Simulation summary

formula & space group & case & functional & remark & result \\
\hline
the gas-phase dissociative electron attachment e⁻ + TiCl3(dmp) → TiCl2(dmp) + Cl⁻ & - & dmp: 3-dimethylaminopropyl & r2SCAN-D4//ωB97X-D3(BJ) & not checked against measurements & thermochemical threshold energy at 0 K 0.36 eV \\
HF-induced splitting of Si(OH)$_{3}$-OSi(OSiH$_{3}$)$_{3}$ (SiO$_{2}$ model cluster) at its Si–O bond with H$_{3}$O⁺ as co-reactant under aqueous conditions & - & 3 further explicit waters, etchant at 1 mol/L, its parts already together, associative path & r2SCAN-D4/SMD//B3LYP-D4 & this method missed its lab check & Gibbs energy of the reactant complex relative to the separated reactants (25 °C) 27.8 kJ/mol; Gibbs energy of the first transition state relative to the separated reactants (Si-F forms and H transfer, 25 °C) 58.4 kJ/mol; Gibbs energy of the first intermediate relative to the separated reactants (adduct, 25 °C) 31.6 kJ/mol; Gibbs energy of the second intermediate relative to the separated reactants (adduct, 25 °C) 36.4 kJ/mol; Gibbs energy of the third transition state relative to the separated reactants (Si-O breaks, 25 °C) 42.3 kJ/mol; Gibbs energy of the product complex relative to the separated reactants (25 °C) 26.0 kJ/mol \\
hydroxylated monoclinic HfO2(-111), with 2.3 terminal OH and 2.3 bridging OH per nm² & - & C atom (bonded to N and 3 C; one of 2 alike) of intact adsorbed Mo(NtBu)2(NMe2)2, coverage 0.57 per nm² & r2SCAN+rVV10 & - & bond length C-N 1.45 Å; shortest bond length C-C 1.53 Å; longest bond length C-C 1.54 Å; height above the adsorbate-free surface's top heavy atom 2.6 Å \\
wurtzite AlN & P63mc & C on N's site next to Ga on Al's site, charge -1, C3v symmetry, atom: the defect's C, with 3 Al and 1 Ga as neighbours & PBEsol at r2SCAN's lattice & - & single-atom (Einstein) wavenumber (stiffest axis, with all other atoms held) 763 cm-1 \\